DFT results

formula; symmetry; system; method; result
AlGa2Sb3; Imm2; at 6 GPa; GGA-PBE; "d_max from Ga to its first coordination shell 2.602 angstrom; relative volume change -9.642 %"
AlGa3P3As; Cm; uniaxial strain ε = +1.5% along [010]; GGA-PBEsol; "d_max from Ga to its first coordination shell 2.444 angstrom; average transverse strain -0.361 %"
Ga2Ni3Sb2; C2/m; uniaxial strain ε = +1.5% along [100]; GGA-PBE; "d_max from Ga to its first coordination shell 2.491 angstrom; average transverse strain -0.382 %"
Ga3AlO6; Cm; +3% uniaxial strain along [001]; GGA-PBEsol; "d_max from Ga to its first coordination shell 2.109 angstrom; average transverse strain -1.014 %"
CGSe; Pmn21; (100) biaxial strain, ε = -1%; DFT-LDA; "d_max from Ga to its first coordination shell 2.484 angstrom; strain perpendicular to the (100) plane 0.913 %"
GaSn; Imm2; -; GGA-PBE; d_max from Ga to its first coordination shell 3.275 angstrom
Ga2AlAs2Sb; Cm; -1.5% uniaxial strain along [001]; GGA-PBE; "d_max from Ga to its first coordination shell 2.668 angstrom; average transverse strain 0.473 %"
Fe2GaP; P21; +3% biaxial strain in the (001) plane; GGA-PBEsol; "d_max from Ga to its first coordination shell 2.881 angstrom; strain perpendicular to the (001) plane -2.525 %"
InGaAsSb; Pmm2; at 4.5 GPa; GGA-PBE; "d_max from Ga to its first coordination shell 2.606 angstrom; relative volume change -7.588 %"
Al4GaP5; Imm2; at 1.5 GPa; GGA-PBEsol; "d_max from Ga to its first coordination shell 2.349 angstrom; relative volume change -1.657 %"
Ga2BP3; Imm2; +1.5% biaxial strain in the (001) plane; GGA-PBEsol; "d_max from Ga to its first coordination shell 2.363 angstrom; strain perpendicular to the (001) plane -1.116 %"
GaCoNa2O4; C2/m; uniaxial strain ε = +0.8% along [010]; GGA-PBEsol; "d_max from Ga to its first coordination shell 2.012 angstrom; average transverse strain -0.175 %"
VGaS4; Cmmm; at 6 GPa; GGA-PBEsol; "d_max from Ga to its first coordination shell 2.448 angstrom; relative volume change -6.084 %"
SnGaCuAg5; Pmm2; uniaxial strain ε = -0.75% along [100]; GGA-PBE; "d_max from Ga to its first coordination shell 2.998 angstrom; average transverse strain 0.284 %"
Ni2GaAs; Pmc21; -; GGA-PBEsol; d_max from Ga to its first coordination shell 2.516 angstrom
AlGa2InSb4; Pmm2; -; r²SCAN; d_max from Ga to its first coordination shell 2.677 angstrom
GaIn2N3; Pm; uniaxial strain ε = -1.2% along [010]; GGA-PBEsol; "d_max from Ga to its first coordination shell 2.001 angstrom; average transverse strain 0.345 %"
InGa5N4As2; Cm; -3% uniaxial strain along [010]; GGA-PBEsol; "d_max from Ga to its first coordination shell 2.052 angstrom; average transverse strain 0.894 %"
GaIn2P3; Imm2; uniaxial strain ε = -0.8% along [001]; r²SCAN; d_max from Ga to its first coordination shell 2.408 angstrom
GaInSeTe; Ima2; -; GGA-PBEsol; d_max from Ga to its first coordination shell 2.652 angstrom
GaScO3; C2/m; (010) biaxial strain, ε = -2.4%; GGA-PBE; "d_max from Ga to its first coordination shell 1.883 angstrom; strain perpendicular to the (010) plane 1.545 %"
Ga3Cd5; Pmmm; (010) biaxial strain, ε = +2%; GGA-PBEsol; "d_max from Ga to its first coordination shell 3.404 angstrom; strain perpendicular to the (010) plane -1.923 %"
GaSc4YN6; Cmmm; (010) biaxial strain, ε = -0.8%; r²SCAN; "d_max from Ga to its first coordination shell 2.263 angstrom; strain perpendicular to the (010) plane 0.535 %"
Al2GaInSc8N12; P-1; -; GGA-PBE; d_max from Ga to its first coordination shell 2.205 angstrom